Calculated properties

crystal & case & functional & remark & result \\
\hline
free-standing (100) slab of nonpolar orthorhombic (Pbcn) ZrO$_{2}$ with 6 cation layers & indexed on a 5.0 × 5.6 × 5.2 Å cell, with 1 HF taken up on each face per 29 Å² cell & r2SCAN+rVV10 & not checked against measurements; the Pbcn crystal isn't quite a minimum & cation layer 1 effective coordination number (layers numbered from the surface, mean of top and bottom) 5.4; cation layer 2 effective coordination number (layers numbered from the surface, mean of top and bottom) 6.0; cation layer 3 effective coordination number (layers numbered from the surface, mean of top and bottom) 5.9 \\
freestanding Hf$_{0.5}$Zr$_{0.5}$O$_{2}$ membrane with (100) faces and 8 cation layers, derived from the tetragonal P42/nmc polymorph & indexed on a 3.6 × 3.6 × 5.2 Å cell, Hf and Zr in alternate planes, with 1 × (3 O replaced by 2 N) on each face per 37 Å² cell & r2SCAN+rVV10 & not checked against measurements; it may have no barrier to the lower form; only metastable & effective CN in cation plane 1, counted from the surface of higher vacuum energy 4.8; effective CN in cation plane 2, counted from the surface of higher vacuum energy 5.7; effective CN in cation plane 3, counted from the surface of higher vacuum energy 7.0; effective CN in cation plane 4, counted from the surface of higher vacuum energy 6.5; effective CN in cation plane 5, counted from the surface of higher vacuum energy 6.6; effective CN in cation plane 6, counted from the surface of higher vacuum energy 6.8 \\